Simulation summary

Task: estimate the PBE0-D3(BJ)//ωB97X-D3(BJ) result for the ligand-exchange pathway from WOCl4 + In(CH3)3 to WO(CH3)Cl3 + In(CH3)2Cl in the gas phase (remark: not checked against measurements).
Answer: reaction enthalpy at 298 K -60.4 kJ/mol